Calculated properties

adsorbate-free Cu(111), surface Cu atom (bonded to 9 Cu, and to I of the adsorbate; level with the adsorbate-free surface's top heavy atom; one of 3 alike) beside intact adsorbed CF3I, adsorbed at an areal density of 1.14/nm²; r2SCAN ΔSCF on r2SCAN+rVV10 geometries (remark: its lab check passed, but had no case like this); BE(Cu 2p3/2) relative to the Fermi edge with single-line experimental calibration 932.74 eV; Cu 2p3/2 BE shift from the substrate signal -0.07 eV; Cu 2p3/2 initial-state shift vs. the substrate line -0.16 eV; screening component of the substrate-referenced copper 2p3/2 binding-energy shift 0.09 eV
Cu$_2$O(111) (clean surface), surface Cu atom (bonded to O, and to Cl of the adsorbate; 0.6 Å below the adsorbate-free surface's top heavy atom) beside reacted SiH2Cl2 (split into ClH2Si (on Cu and O) and Cl (on Cu)), adsorbed at an areal density of 0.81/nm²; PBEsol ΔSCF on r2SCAN+rVV10 geometries (remark: its lab check passed, but had no case like this; another termination may be more stable; the surface is metastable, as it has a lower form; includes a rearrangement of the slab; its calibration, in a metal, may not carry over; other products may be lower; less sure for a transition metal in a compound); Cu 2p3/2 core ionization energy (relative to the vacuum level of the surface with no adsorbate, calibrated using one experimental peak) 937.73 eV